Crystal, Symmetry, Functional, Remark, Result
"P63mc ZnO(0001)A on Fm-3m ZrO2(111), fit 2", -, r2SCAN+rVV10 with HSE06 band edges, -, VBO (ZnO relative to ZrO2) 1.11 eV; CBO (ZnO relative to ZrO2) -1.37 eV
Ge (110)/YGe interface, -, r2SCAN with HSE06 band edges, -, n-type Schottky barrier 0.517 eV; p-type Schottky barrier 0.136 eV
Mo(110) on La2SiO5(100) (X1 oxyorthosilicate structure), -, r2SCAN+rVV10, this method failed a lab check: a work of adhesion's change between two substrates, work of separation W_sep 1.37 J/m^2; adhesion work (no more than twice the surface energy of the metal) 1.37 J/m^2; angle of contact 126 degrees
"rutile RuO2 (100)/tetragonal ZnF2 (110) junction, coincidence cell 3", -, r2SCAN+rVV10, this method failed a lab check: work of separation, work of separation W_sep 1.23 J/m^2
TaS2/MoTe2 monolayer, -, r2SCAN+rVV10, -, work of adhesion W_adh for rigid separation 0.350 J/m^2; interfacial spacing 3.46 Å; contact work function 6.09 eV; vacuum level (VL) shift due to the added sheet -0.982 eV
AlGaAs (31.25% Al)/ZnSe heterojunction on GaAs0.625P0.375(110), -, HSE06+SOC, this method failed a lab check: barrier for electrons, CBO (ZnSe relative to Al0.3125Ga0.6875As) -0.232 eV
Ni3ThY3CsC9, "Pmn2_1, no. 31", DFT-r2SCAN, -, enthalpy of formation -0.3 eV per atom
cubic LiI (100)/proustite Ag3AsS3 (11-20) junction, -, r2SCAN+rVV10, -, work of separation W_sep 0.347 J/m^2; minimum atom–atom distance between film and substrate 2.48 Å; interfacial dipole energy -0.283 eV
Fm-3m BaO(100) on I-42d CaGeN2(001), -, r2SCAN+rVV10, -, work of separation W_sep 1.59 J/m^2; minimum atom–atom distance between film and substrate 1.89 Å; interfacial dipole energy -2.37 eV
F-43m ZnTe(110) on P-3m1 MgAl2C2(0001), -, r2SCAN+rVV10 with HSE06 band edges, -, VBO (ZnTe relative to MgAl2C2) -0.0682 eV; CBO (ZnTe relative to MgAl2C2) -0.560 eV
cubic LaPd3 (100) deposited on cubic NaBr (100), -, r2SCAN+rVV10 with HSE06 band edges, this method failed a lab check: a barrier's change between two metals on one substrate, n-type Schottky barrier 1.29 eV; p-type Schottky barrier 4.05 eV
cubic SrO (100)/C-type Dy2O3 (110) junction, -, r2SCAN+rVV10, -, work of separation W_sep 0.791 J/m^2; minimum atom–atom distance between film and substrate 2.26 Å; interfacial dipole energy -0.397 eV
monolayer PtSe2 on V(110), -, r2SCAN+rVV10, the sheet didn't stay whole, work of adhesion W_adh for rigid separation 4.03 J/m^2; interfacial spacing 1.99 Å; contact work function 4.95 eV; vacuum level (VL) shift due to the added sheet 0.344 eV
Pmc21 AlGaN2(100) [wurtzite (11-20)] on F-43m ZnSe(110), -, r2SCAN+rVV10, -, work of separation W_sep 0.838 J/m^2; minimum atom–atom distance between film and substrate 2.01 Å; interfacial dipole energy -0.192 eV
tetragonal Ti5Si4 (001)/monoclinic HfO2 (11-1) junction, -, r2SCAN+rVV10, this method failed a lab check: work of separation, work of separation W_sep 1.67 J/m^2
Ge2Si2O7, "C2/c, no. 15", DFT-HSE06, -, computed energy gap 6.1 eV